Formula & System & Theory & Remark & Result \\
\hline
hydroxylated α-Al$_2$O$_3$(0001) surface bearing 15.3 bridging OH per nm² & reaction O-H* + SiI4 → O-SiI3* + HI (first ligand exchange), cell area 1.37 nm² & rev-vdW-DF2//r2SCAN+rVV10 & r2SCAN+rVV10 missed its lab check on barriers & E$_a$ (from the adsorbed state) 1.20 eV; energy of the activated complex with the isolated reactants taken as zero 0.59 eV; reverse activation energy from an intermediate 1.43 eV; effective activation barrier E$_{eff}$ (maximum height of any state above any preceding state, desorption included) 1.20 eV \\
a-SiO$_2$ with a free-OH surface coverage of 1.4 groups/nm² & etch step (*O)3Si(OH) + HCl(g) → (*O)2SiCl(OH) + *OH (HCl breaking the Si-O back bond), Si site with initial Si-O bond lengths of 1.62, 1.63, 1.65 and 1.66 Å, cleavage of the 1.66 Å bond, 1.45 nm² surface cell & HSE06-D3(BJ)//r2SCAN+rVV10 & r2SCAN+rVV10 missed its lab check on barriers; one patch of a glass that a learned potential made; one site of one small amorphous model; the surface is metastable, as it has a lower form & energy barrier from the adsorbed reactants to the transition state 0.84 eV; transition-state energy minus the sum of the isolated reactant energies 0.45 eV; reverse barrier 1.92 eV \\
otherwise clean Ge(001)-2×1 having one P atom as dimer partner of the first atom & reaction Cl* + H* → HCl(g) (recombinative desorption) at neighbouring atoms of two dimers in one row (Ge-Cl and Ge-H), 2.56 nm² supercell & RPBE//r2SCAN+rVV10 & r2SCAN+rVV10 missed its lab check on barriers & energy barrier 1.65 eV; reverse barrier from the adsorbed products 0.20 eV; ΔE‡_overall, largest rise from any state to a subsequent one, desorption step included 1.65 eV \\
β-ZrF4(100) & ligand transfer F* + B(CH3)3 → CH3* + BF(CH3)2, which hands CH3 to a top Zr atom (originally bonded to 6 F), 1.54 nm² cell & ωB97M-V//r2SCAN+rVV10 & r2SCAN+rVV10 missed its lab check on barriers; a lower path may exist & intrinsic activation energy (relative to the adsorbed reactant) 0.47 eV; relative energy of the transition state, with the separated reactants as zero 0.13 eV; reverse barrier from the adsorbed products 0.25 eV; max_(i<j) (E$_j$ − E$_i$) along the reaction path, including desorption 1.09 eV \\
clean anatase TiO$_2$(001) & etch step HF(g) → F (on 1 Ti) + H (on 1 O), with the surface's Ti-O parted (HF splitting its H-F bond, starting over Ti and O), 1.28 nm² supercell & r2SCAN+rVV10 & not checked against measurements; no saddle was found; the surface is metastable, as it has a lower form & activation energy from the initial state 0.00 eV \\
α-AlF3(01-12) at its sixfold site & ligand transfer F* + SiHCl(CH3)2 → H* + SiFCl(CH3)2, which hands H to a top Al atom (originally bonded to 6 F), 1.92 nm² cell & HSE06-D3(BJ)//r2SCAN+rVV10 & r2SCAN+rVV10 missed its lab check on barriers; a higher saddle may lie on the way; a lower path may exist; the barrier may be largely the molecule's release from another site & intrinsic activation energy (relative to the adsorbed reactant) 1.01 eV; relative energy of the transition state, with the separated reactants as zero -0.03 eV; reverse barrier from the adsorbed products 0.87 eV; max_(i<j) (E$_j$ − E$_i$) along the reaction path, including desorption 1.53 eV \\
Si(110), with one H on each top Si atom & etch step (*Si)Si(OH)3 + H2O(g) → *SiH + Si(OH)4(g) (H2O breaking the last Si-Si back bond; once the site has reacted with 2 H2O), 1.25 nm² cell & HSE06-D3(BJ)//r2SCAN+rVV10 with a CCSD(T) cluster correction & r2SCAN+rVV10 missed its lab check on barriers & energy barrier from the adsorbed reactants to the transition state 1.23 eV; transition-state energy minus the sum of the isolated reactant energies 0.79 eV \\
H-covered AlN(0001) & reaction InCH3(g) + H* → InH(CH3)* (insertion in a surface bond) at a surface Al atom, H on three top atoms in four, 1.00 nm² cell & RPBE//r2SCAN+rVV10 & not checked against measurements; a lower path may exist & activation barrier from the adsorbed state 1.64 eV; ΔE‡ measured from the infinitely separated reactants -0.21 eV \\
hydroxylated bixbyite Y$_2$O$_3$(111) with 3.1 bridging OH/nm² & reaction O-H* + Ti(NMe2)4 → O-Ti(NMe2)3* + HNMe2 (first ligand exchange), 1.94 nm² supercell & r2SCAN+rVV10 & this method missed its lab check on barriers; a higher saddle may lie on the way; other bonds change too & activation barrier from the adsorbed state 1.13 eV; ΔE‡_overall, largest rise from any state to a subsequent one, desorption step included 1.13 eV \\
Ge(111) with a full layer of H, one on each top Ge atom & etch step (*Ge)GeI3 → *GeI + GeI2(g) (GeI2 leaving; once the site has reacted with 2 HI), 1.25 nm² supercell & RPBE//r2SCAN+rVV10 & r2SCAN+rVV10 missed its lab check on barriers; the saddle may be that of another motion & reaction barrier 0.23 eV; E$_a$,rev (from an intermediate) 0.51 eV; max_(i<j) (E$_j$ − E$_i$) along the reaction path, including desorption 0.23 eV \\
RuAl(110) with 1.0 chlorine atoms per square nanometre on the terrace & etch step *RuCl + *Cl → RuCl2(g) (the Ru is an adatom, and takes Cl from the terrace), 1.00 nm² supercell & r2SCAN+rVV10 & not checked against measurements; a higher saddle may lie on the way; a lower path may exist; r2SCAN+rVV10's magnetism here may be an artefact & reaction barrier 0.78 eV; reverse barrier from the adsorbed products 0.45 eV \\
Co(0001) surface, no adsorbates or surface termination groups & reaction OH* → O* + H* (ligand's decomposition on a metal; following H2O → OH* + H), 0.84 nm² supercell & RPBE//r2SCAN+rVV10 & not checked against measurements & energy barrier 1.02 eV; reverse barrier 1.08 eV \\
amorphous HfO2 with 6.7 F per nm² & etch step *HfF4 + HCl(g) → *HfF4-Cl + H (on 1 O), where Cl is shared with Hf (HCl splitting its H-Cl bond), at a site where one Hf atom starts bonded to O at 1.96, O at 2.03, O at 2.03, F at 2.16, F at 2.18, F at 2.25, F at 2.43 Å, 1.19 nm² cell & r2SCAN+rVV10 & not checked against measurements; a barrierless path may exist; a higher saddle may lie on the way; one patch of a glass that a learned potential made; one site of one small amorphous model; the saddle covers only a later part of the step; the saddle may be that of another motion; the surface is metastable, as it has a lower form & activation energy from the initial state 0.44 eV; relative energy of the transition state, with the separated reactants as zero -0.62 eV \\
fluorinated monoclinic ZrO2(-111), with 18.0 F per nm² & ligand transfer F* + SiCl3(CH3) → Cl* + SiFCl2(CH3), which hands Cl to a top Zr atom (originally bonded to 5 F and 3 O), 1.33 nm² cell & HSE06-D3(BJ)//r2SCAN+rVV10 & r2SCAN+rVV10 missed its lab check on barriers; a higher saddle may lie on the way; the starting site has a lower form; the surface is metastable, as it has a lower form & intrinsic activation energy (relative to the adsorbed reactant) 0.90 eV; relative energy of the transition state, with the separated reactants as zero 0.26 eV; reverse barrier from the adsorbed products 0.63 eV; max_(i<j) (E$_j$ − E$_i$) along the reaction path, including desorption 0.90 eV \\
otherwise Cl-passivated Si(001)-(2 × 1) surface & reaction I* + H* → HI(g) (recombinative desorption) at the two atoms of one dimer (Ge-I and Ge-H), cell area 2.36 nm² & HSE06-D3(BJ)//r2SCAN+rVV10 & r2SCAN+rVV10 missed its lab check on barriers & energy barrier 1.71 eV; reverse barrier from the adsorbed products 0.11 eV; effective activation barrier E$_{eff}$ (maximum height of any state above any preceding state, desorption included) 2.49 eV \\
MgO(100) (clean surface) & etch step CF3I(g) → CF3 (on 2 Mg and 1 O) + I (on 2 Mg), with the surface's Mg-O parted (CF3I breaking its C-I bond), cell area 1.41 nm² & HSE06-D3(BJ)//r2SCAN+rVV10 & not checked against measurements; a lower path may exist & energy barrier from the adsorbed reactants to the transition state 2.44 eV; transition-state energy minus the sum of the isolated reactant energies 1.89 eV; reverse barrier 3.75 eV; overall energy barrier (largest rise from any state to a later one) 2.44 eV \\
clean Si$_{0.5}$Ge$_{0.5}$(001)-(2×1) with a$_{in}$-plane = a_Si (ε = −2.0%) & reaction N (adatom) + Si (top layer) → N (top layer) + Si (adatom) (an adatom's exchange into the top layer), 2.36 nm² supercell & rev-vdW-DF2//r2SCAN+rVV10 & not checked against measurements; a bare dimer is flat rather than buckled in some state; may be too high, as neighbouring dimers tilt alike at a saddle; one random arrangement of the alloy & activation energy from an intermediate 1.03 eV; ΔE‡_rev, largest rise from a minimum to a saddle 0.53 eV \\
ZnF$_2$(110) surface & ligand transfer F* + SiCl(CH3)3 → Cl* + SiF(CH3)3, which hands Cl to a top Zn atom (originally bonded to 5 F), 1.65 nm² supercell & rev-vdW-DF2//r2SCAN+rVV10 & r2SCAN+rVV10 missed its lab check on barriers & intrinsic activation energy (relative to the adsorbed reactant) 0.86 eV; relative energy of the transition state, with the separated reactants as zero -0.03 eV; reverse barrier from the adsorbed products 0.94 eV \\
In$_2$O$_3$ glass & reaction In-O + NH3 → In-NH2 + H-O of one molecule with one In-O bond, one reaction site selected for a low transition state, bond length 2.21 Å, 5 O on the attacked In, 4 In on the leaving O, angles to that bond at O of 86°, 94° and 146° & rev-vdW-DF2 on r2SCAN+rVV10 geometries & barely checked against measurements; a learned potential made the glass; other bonds change too; probably about 0.2 eV too low, to judge by coupled cluster on molecules; the search is unsure in glasses with a metal & E$_{TS}$ − E(lowest state of the molecule beside the bond) 0.37 eV \\
NH$_2$/NH-terminated β-Si$_3$N$_4$(0001) (6.0 and 6.0 nm⁻², respectively) & reaction N-H* + Mg(EtCp)2 → N-Mg(EtCp)* + EtCpH (first ligand exchange), cell area 1.50 nm² & RPBE//r2SCAN+rVV10 & r2SCAN+rVV10 missed its lab check on barriers & E$_a$ (from the adsorbed state) 1.48 eV; energy of the activated complex with the isolated reactants taken as zero 2.17 eV; reverse barrier from the adsorbed products 0.75 eV \\
bare GaSb(110) & etch step Br2(g) → 2 Br (each on 1 Ga) (Br2 breaking its Br-Br bond), 1.58 nm² cell & r2SCAN+rVV10 & not checked against measurements; no saddle was found & activation energy relative to the start of the reaction path 0.00 eV \\
GaN(0001) with H background coverage around the reaction site & reaction SiH2Cl2(g) + NH2* → NH(SiH2Cl)* + HCl(g) (exchange with a surface group; the molecule's Si atom gives one of its own H atoms to the leaving group, and takes the surface's) at a surface Ga atom, H-covered to 0.75 monolayer, next to an H-covered Ga, 1.05 nm² periodic surface cell & ωB97M-V//r2SCAN+rVV10 & not checked against measurements; a barrierless path may exist; a higher saddle may lie on the way; other bonds change too; the products lie above the transition state; the saddle covers only a later part of the step; the surface rearranged as it relaxed & activation energy from the start of the reaction path 1.78 eV; ΔE‡ measured from the infinitely separated reactants -0.48 eV \\
otherwise clean (10$\bar{1}$0)-oriented InN surface & reaction Al(CH3)2* → AlCH3* + CH3* (decomposition of an adsorbed fragment; the group's CH3 moves to a surface In atom that is three or more bonds from its site, and its Al atom bonds to a surface N atom that is two bonds from its site) at two bonded surface atoms (In-H and N-Al(CH3)2), 1.61 nm² supercell & HSE06-D3(BJ)//r2SCAN+rVV10 & r2SCAN+rVV10 missed its lab check on barriers & highest minimum-to-saddle barrier 0.14 eV; reverse barrier 0.43 eV \\
Cu$_2$O(111) (clean surface) & etch step SOCl2(g) → Cl (on 1 Cu) + SOCl (on 3 Cu), with the surface's Cu-Cu and Cu-Cu formed, and Cu-Cu, Cu-Cu, Cu-Cu and Cu-Cu parted (SOCl2 breaking its S-Cl bond), cell area 1.24 nm² & r2SCAN+rVV10 & not checked against measurements; no saddle was found; the surface is metastable, as it has a lower form & activation energy relative to the start of the reaction path 0.00 eV \\